DFT results

| crystal | symmetry | theory | remark | result |
|---|---|---|---|---|
| MgZn2-type ZrOs₂ | - | PBE | - | formation enthalpy -0.4 eV per atom |
| cubic Cu3 Se4 V1 | P-43m, no. 215 | DD-r2SCANH with spin-orbit coupling | - | theoretical E_g 1.8 eV |
| rhombohedral Al1 Mg2 O6 Ta1 | R3, no. 146 | r2SCAN | - | static k value 13 |
| orthorhombic Ga1 I2 Na1 | Cmcm, no. 63 | r2SCAN+rVV10 | - | volume 32 Å³ per atom |
| tetragonal Ir2 Ni1 Os1 | I4/mmm, no. 139 | r2SCAN | - | density ρ 19.75 g/cm3; formation energy with respect to competing phases 62 meV atom⁻¹; cohesive energy (E_coh) 6.71 eV per atom; DOS at the Fermi level 0.92 per eV per atom |
| orthorhombic Ba1 Ge1 Ni1 (001) | Pnma, no. 62 | RPBE | - | DFT (RPBE) adsorption energy for N* 0.27 eV |
| monoclinic Ga1 Li1 N4 Si2 | Pm, no. 6 | HSE06 | - | theoretical direct band gap 3.73 eV |
| cubic Fr1 O3 Sb1 | Fd-3m, no. 227 | HSE06+D3 | - | theoretical direct band gap 1.42 eV; density ρ 8.25 g/cm3; formation energy with respect to competing phases 153 meV atom⁻¹ |
| HfO2: polar orthorhombic HfO2 with 1 Al added, and 1 Hf and 2 O removed, in charge state +1, structure eacc19 | - | PBEsol | - | net change in energy since the start -0.03 eV |
| trigonal B1 Mo1 S3 | P-3m1, no. 164 | r2SCAN+D4 | - | density ρ 4.01 g/cm3; formation energy with respect to competing phases 19 meV atom⁻¹ |
| tetragonal K1 Nd1 O6 Ti2 | P4/mmm, no. 123 | r2SCAN | 4f levels left out | theoretical direct band gap 2.76 eV |
| orthorhombic Rb2 S4 Zn3 | Ibam, no. 72 | r2SCAN | - | density ρ 3.81 g/cm3; formation energy with respect to competing phases -25 meV atom⁻¹; cohesive energy (E_coh) 3.13 eV per atom |